Computed values

Within rev-vdW-DF2, Si2H6(ads) → SiH3SiH2(ads) + H(ads) on Rh(211) at a Cl precoverage of 5.6 nm⁻² (slab area 1.07 × 10⁻¹⁴ cm² per cell) (remark: not checked against measurements; an adsorbed state may be short-lived; only a state on top of the layer, and a chemisorbed one may have been missed; it may split as it lands; a bond is so stretched that an adsorbate may be little more than its pieces) is found to have a reaction energy E_rxn, non-interacting separate adsorbates of -2.03 eV.
Within RPBE//rev-vdW-DF2, the reaction CCCHCHO* → CCCHCO* + H* on Ir(100) (remark: not checked against measurements) is found to have a reaction energy E_rxn, non-interacting separate adsorbates of -0.39 eV.